DFT results

Crystal & Space group & Functional & Computed band gap E$_g$ [eV] \\
\hline
K$_6$PdTe$_2$ (potassium palladium telluride) & P$\bar{6}$, No. 174 & HSE06 & 1.31 \\
barium ditelluride & I4/mcm, No. 140 & rev-vdW-DF2 & 0.37 \\